Computed values

| Formula | Symmetry | System | Method | Remark | Result | measured |
|---|---|---|---|---|---|---|
| SnSiO<sub>4</sub> | F-43m | under 2 GPa | MACE-MPA-0 (machine-learned potential) | - | V/N 22.5 Å³ per atom | - |
| α-Si<sub>3</sub>N<sub>4</sub> | - | - | GGA-PBE | doubtful: it includes the strain energy of another functional's geometry | E<sub>form</sub> -0.99 eV atom⁻¹ | formation enthalpy = -1.227 eV/atom (α) |
| Mn<sub>5</sub>FeSn<sub>2</sub> | Amm2 | - | rev-vdW-DF2 | - | net magnetic moment μ 1.28 μB/atom | - |
| Pt<sub>2</sub>Ru<sub>2</sub>GeSi<sub>3</sub> | Pm | +3% biaxial strain parallel to (001) | r²SCAN | - | cell parameter a 5.839 angstrom; lattice parameter b 3.296 angstrom; cell length c 6.234 angstrom; density 10.37 g cm⁻³; average nearest-neighbor distance 2.441 angstrom; shortest center-to-vertex distance in the Si coordination polyhedron 2.421 angstrom | - |